First-principles data

We ran r²SCAN on barite-type barium tetrafluoroberyllate and found that its average QTAIM charge of Ba is 1.77 e, its average QTAIM charge of Be is 1.78 e and its average QTAIM charge of F is -0.89 e. We ran r2SCAN+U+rVV10 on orthorhombic Rb3MoO4 [Pmn2_1] and found that its energy above the convex hull is 21 meV/atom and its mass per unit volume is 4.11 g/cc. We ran r2SCAN+rVV10 shifted to the HSE06 gap on (H3O)UO2(HSeO3)(SeO4) [P21/c] and found that its refractive index at 48° from [001] at a wavelength of 589 nm is 1.73, its refractive index at 589 nm in a direction 17° from the a axis is 1.80 and its refractive index nb at 589 nm is 1.81. When monoclinic Li4FeAsO6 [C2] is calculated with HSE, the maximum absolute local magnetic moment on Fe (atomic-sphere integration) is 4.02 μ_B and the maximum absolute local magnetic moment on O (atomic-sphere integration) is 0.10 μ_B. When monoclinic CaRuF5 [P2_1/c] is calculated with r2SCAN shifted to the HSE06 gap, the refractive index at 589 nm normal to the bc plane is 1.58, the refractive index nb at 589 nm is 1.59 and the RI at 589 nm (along c) is 1.67. We ran r²SCAN on orthorhombic Sr2ZnTeS5 [Cmc2_1] and found that its volume per atom is 23.9 A^3/atom. When PdPtZn [Cm] is calculated with r²SCAN, the mean atoms-in-molecules (AIM) basin volume for Pd is 15.4 Å3, the mean atoms-in-molecules (AIM) basin volume for Pt is 17.5 Å3 and the mean atoms-in-molecules (AIM) basin volume for Zn is 10.4 Å3. We ran r²SCAN on orthorhombic Sc2ZnAl5 [Pbam] and found that its bare plasma frequency ωpl is 4.97 eV, its √⟨v_F²⟩ is 7.15 ×10⁵ m/s, its figure of merit ρ0λ is 15.3 ×10⁻¹⁶ Ω m², its lowest plasma frequency ωp is 4.88 eV, its largest principal plasma frequency is 5.12 eV and its ρ0λ along the best axis is 13.9 ×10⁻¹⁶ Ω m². We ran r²SCAN on tetragonal Y2AsSe [P4/mmm] and found that its mean atoms-in-molecules (AIM) basin volume for Y is 15.8 Å3, its mean atoms-in-molecules (AIM) basin volume for As is 33.9 Å3 and its mean atoms-in-molecules (AIM) basin volume for Se is 31.4 Å3. We ran r2SCAN+rVV10 on tetragonal BaTl2Sb [P4mm] and found that its visible light transmittance of a 10 nm film is 23 %, its width of the hyperbolic frequency range is 0.34 eV and its interband ε2 averaged over 800–2500 nm is 7.3. We ran r²SCAN on Na2Cu2ThSe4 [C2/m] and found that its heat of formation is -1.22 eV per atom. We ran r2SCAN shifted to the HSE06 gap on tetragonal PbS2 (lead(IV) sulfide) [I4/mcm] and found that its RI (long-wavelength limit) is 3.30, its ε_inf is 10.9, its n at 589 nm is 3.71, its Δn (long-wavelength limit) is 0.168, its birefringence (λ = 589 nm) is 0.324 and its threshold energy for direct absorption of 1 per micrometer is 1.38 eV. We ran r²SCAN on cubic NaTl2AsF6 [Fm-3m] and found that its ΔE(VB1–VB2) is 1.32 eV. We ran r2SCAN+rVV10 shifted to the HSE06 gap on monoclinic C12H13N3O6 [P2_1] and found that its threshold energy for direct absorption of 1 per micrometer is 3.18 eV, its calculated excess of the optical onset over the energy gap is 0.07 eV, its threshold energy for direct absorption of 10 per micrometer is 3.20 eV, its absorption coefficient at 589 nm from direct transitions is 0.00 per μm and its theoretical maximum power conversion efficiency of a 0.5 μm thick solar cell from direct absorption is 2.8 %. When monoclinic Rh2PtGe4 [C2/m] is calculated with r²SCAN, the absorption cross section per particle volume (C_abs/V) for a small sphere immersed in water, 400 to 700 nm is 13 μm²/μm³ and the absorption cross section per particle volume (C_abs/V) for a small sphere immersed in water, 700 to 1350 nm is 5.0 μm²/μm³. When cadmium metagermanate perovskite [Pnma] is calculated with r²SCAN, the ΔE(VB1–VB2) is 0.03 eV. We ran r²SCAN on La4NiCu3 [Pm] and found that its Fermi-level DOS projected onto La 5d orbitals (per eV per La atom) is 1.28, its Fermi-level DOS projected onto La 4f orbitals (per eV per La atom) is 0.11, its Fermi-level DOS projected onto Ni 3d orbitals (per eV per Ni atom) is 0.40 and its Fermi-level DOS projected onto Cu 3d orbitals (per eV per Cu atom) is 0.090. When InAl2SnS6 [C2/c] is calculated with HSE, the calculated VBM–CBM gap is 0.00 eV. We ran r²SCAN on orthorhombic BaPbSi2O6 [Cmcm] and found that its barium electric field gradient (Vzz) is -9.68 ×10²¹ V/m², its Ba quadrupolar asymmetry parameter ηQ is 0.08, its Ba quadrupolar coupling constant CQ (absolute value) is 55.3 MHz, its highest-frequency Ba NQR line is 27.7 MHz, its lead electric field gradient (Vzz) is -10.4 ×10²¹ V/m² and its Pb quadrupolar asymmetry parameter ηQ is 0.03. We ran r²SCAN on orthorhombic TaV2WMo5 [Cmc2_1] and found that its 4d-projected electron count per Mo site in the occupied bands is 5.2 and its occupied Mo 4d band center relative to the Fermi level is -2.55 eV. We ran r²SCAN on monoclinic Ca2Zn2As3 [C2/m] and found that its energy above the convex hull is 8 meV/atom, its E_coh per atom is 3.18 eV per atom and its mass per unit volume is 4.76 g/cc. We ran r²SCAN on monoclinic Sr8AuGa2 [Cm] and found that its ρλ along the worst axis is 80.3 ×10⁻¹⁶ Ω m² and its spin polarization of the current is 45 %. When orthorhombic CeIn2 [Imma] is calculated with r²SCAN, the Fermi-level DOS projected onto Ce 5d orbitals (per eV per Ce atom) is 0.68, the Fermi-level DOS projected onto Ce 4f orbitals (per eV per Ce atom) is 0.27, the Fermi-level DOS projected onto In 5s orbitals (per eV per In atom) is 0.033 and the Fermi-level DOS projected onto In 5p orbitals (per eV per In atom) is 0.19. When triclinic Rb3Ag2HP4O14 [P-1] is calculated with r²SCAN, the valence-band separation Ev1 − Ev2 within the VBM spin channel is 0.00 eV. We ran r2SCAN+rVV10 on monoclinic Cs2Ce3S6 [C2/m] and found that its average QTAIM charge of Cs is 0.82 e, its average QTAIM charge of Ce is 1.94 e and its average QTAIM charge of S is -1.24 e. When monoclinic Zn3Fe2(SeO3)6 [P2_1/c] is calculated with r2SCAN+U, the mean atoms-in-molecules (AIM) basin volume for Zn is 10.2 Å3, the mean atoms-in-molecules (AIM) basin volume for Fe is 7.8 Å3, the mean atoms-in-molecules (AIM) basin volume for Se is 15.5 Å3 and the mean atoms-in-molecules (AIM) basin volume for O is 14.5 Å3. When tetragonal CoIr4Ga3 [I4/mmm] is calculated with r²SCAN, the real dielectric function ε1(633 nm) is 7.7 and the imaginary dielectric function ε2(633 nm) is 21. When orthorhombic BaLaAuS3 [Cmcm] is calculated with r2SCAN+rVV10, the Au–S nearest-neighbor distance is 2.49 Å, the La–S nearest-neighbor distance is 2.88 Å and the Ba–S nearest-neighbor distance is 3.12 Å. When rhombohedral FrMnF3 [R-3m] is calculated with r2SCAN+U, the energy above the convex hull is 9 meV/atom, the mass per unit volume is 6.01 g/cc and the heat of formation with spin-orbit effects included is -2.963 eV per atom. We ran r2SCAN+rVV10 shifted to the HSE06 gap on triclinic HgV2O2F8 [P-1] and found that its RI (long-wavelength limit) is 1.79, its ε_inf is 3.20, its n at 589 nm is 1.82, its Δn (long-wavelength limit) is 0.191, its birefringence (λ = 589 nm) is 0.202 and its reciprocal dispersive power is 33. We ran r²SCAN on TiFeNi6 [P4/mmm] and found that its slope of ln(magnetic moment) vs. ln(volume) is 0.71 and its modulus of hydrostatic compression is 211 GPa. When rhombohedral LiTi3Nb(PO4)6 [R3] is calculated with r²SCAN, the volume per atom is 13.1 A^3/atom.